First-principles data

Compound	System	Method	Remark	Result
the aqueous oxidation of the Si-H bond of Si(OSiH3)(SiH3)2-H (a cluster model of silicon's native oxide) by H2O2 with F⁻	3 further explicit waters, etchant at 1 mol/L, its parts already together, multistep oxidation	ωB97M-V/SMD//B3LYP-D4	this method missed its lab check	largest free energy barrier at 25 °C measured from the reactants or any preceding minimum 98.7 kJ mol⁻¹; log10 of the per-bond transition state theory rate in s⁻¹ at 25 °C with 1 M preformed etchant complex -4.5
the aqueous cleavage of the Si-O bond of SiF3-OPO(OH)2 (a cluster model of phosphosilicate glass) by H3PO4	3 further explicit waters, etchant at 1 mol/L, associative path	r²SCAN-D4/SMD//B3LYP-D4	this method missed its lab check	Gibbs free energy barrier at 25 °C (largest rise from the reactants or any preceding minimum, including off-path minima) 35.5 kJ mol⁻¹; log10 of the per-bond transition state theory rate in s⁻¹ at 25 °C in 1 M etchant 6.6
scission of the germanium–oxygen bond in GeF3-OSiH3 (a molecular model for the oxide of SiGe) by H3PO4 in water	extra explicit waters: 3, etchant: 1 M, mechanism: associative, path: alternative to the lowest found	ωB97M-V/C-PCM//B3LYP-D4	this method missed its lab check; rough, as a constrained structure stands in for a saddle	largest free energy barrier at 25 °C measured from the reactants or any preceding minimum 57.9 kJ mol⁻¹
the aqueous cleavage of the Si-Si bond of SiH3-SiH3 (a cluster model of silicon) by HF2⁻	2 further explicit waters, etchant at 1 mol/L, a second alternative to the lowest path found, associative path	LC-ωPBE-D3(BJ)/SMD//B3LYP-D4	this method missed its lab check	largest free energy barrier at 25 °C measured from the reactants or any preceding minimum 117.3 kJ mol⁻¹
Si-N bond-breaking reaction in wet etching of silicon nitride (modeled as a Si(NH2)F2-N(SiH3)2 cluster) by aqueous OH⁻ with N(CH3)4⁺	associative alternative to the most favorable pathway found, 1 M etchant as a preformed complex, 3 added explicit waters	ωB97M-V/C-PCM//B3LYP-D4	this method missed its lab check; ωB97M-V's Si-N barriers are far below those from measured etch rates	largest free energy barrier at 25 °C measured from the reactants or any preceding minimum 76.5 kJ mol⁻¹
aqueous cleavage of the Si-P bond of SiH2(OH)-PH2 (a cluster model of phosphorus-doped silicon) by F⁻ with NH4⁺	associative alternative to the most favorable pathway found, 1 M etchant as a preformed complex, 3 added explicit waters	r²SCAN-D4/SMD//B3LYP-D4	this method missed its lab check	largest free energy barrier at 25 °C measured from the reactants or any preceding minimum 50.5 kJ mol⁻¹
Si-Ge bond breaking by H2O in the water-solvated Si(GeH3)(OH)2-GeH3 cluster model of SiGe	+6 explicit H2O, pure H2O, associative	ωB97M-V/C-PCM//B3LYP-D4	this method missed its lab check; ωB97M-V's barriers for Ge and SiGe are far above those from measured etch rates	largest free energy barrier at 25 °C measured from the reactants or any preceding minimum 78.6 kJ mol⁻¹; log₁₀(k_TST/s⁻¹) per bond (pure H₂O, 25 °C) -1.0
H3O⁺-assisted cleavage of the Si–N bond by HF in water for the SiF3-NHSi(CH3)3 cluster model of SiCN	with 3 extra water molecules treated explicitly, 1 mol L⁻¹ preassembled etchant, via an associative pathway	ωB97M-V/SMD//B3LYP-D4	this method missed its lab check; another path, with a much lower barrier, may be taken instead; ωB97M-V's Si-N barriers are far below those from measured etch rates	Gibbs free energy barrier at 25 °C (largest rise from the reactants or any preceding minimum, including off-path minima) 70.9 kJ mol⁻¹; log10 of the per-bond transition state theory rate in s⁻¹ at 25 °C with 1 M preformed etchant complex 0.4
hydrolysis of the Si–F bond of Si(OH)3-F in water	+4 explicit H2O, pure H2O, associative	ωB97M-V/C-PCM//B3LYP-D4	this method missed its lab check	largest free energy barrier at 25 °C measured from the reactants or any preceding minimum 83.9 kJ mol⁻¹; log₁₀(k_TST/s⁻¹) per bond (pure H₂O, 25 °C) -1.9
Si-N bond-breaking reaction in wet etching of silicon nitride (modeled as a Si(OH)F2-NHSiH3 cluster) by aqueous HF2⁻ with NH4⁺	with 3 extra water molecules treated explicitly, 1 mol L⁻¹ preassembled etchant, via an associative pathway	ωB97M-V/C-PCM//B3LYP-D4	this method missed its lab check; ωB97M-V's Si-N barriers are far below those from measured etch rates	largest free energy barrier at 25 °C measured from the reactants or any preceding minimum 30.6 kJ mol⁻¹; log10 of the per-bond transition state theory rate in s⁻¹ at 25 °C with 1 M preformed etchant complex 7.4
wet-etch step in which aqueous H2O2 breaks the Sn-O bond of the SnO2 cluster model Sn(OH)F2-OSn(OH)3 while keeping its own O-O bond	3 additional explicit waters, etchant concentration 1 mol/L, via initial coordination of the entering group to the metal	r²SCAN-D4/SMD//B3LYP-D4	this method missed its lab check; rough, as its top isn't a saddle; the metal has fewer neighbors than in many solids, so may react far more easily than its film; the metal may hold too few waters; ωB97M-V's barriers on metals are below measured ones; forms with a further bridge, which can be much lower, were left out	Gibbs free energy barrier at 25 °C (largest rise from the reactants or any preceding minimum, including off-path minima) 62.2 kJ mol⁻¹; log10 of the per-bond transition state theory rate in s⁻¹ at 25 °C in 1 M etchant 1.9
Si–O bond breaking mediated by two HF in the SiO2 model compound Si(OH)2F-OSiH3 in water	associative (A) path, second alternative to the lowest found, 3 added explicit waters, 1 M preassembled etchant	DLPNO-CCSD(T)/CBS//B3LYP-D4 plus ωB97M-V/SMD solvation	this method missed its lab check	largest free energy barrier at 25 °C measured from the reactants or any preceding minimum 59.3 kJ mol⁻¹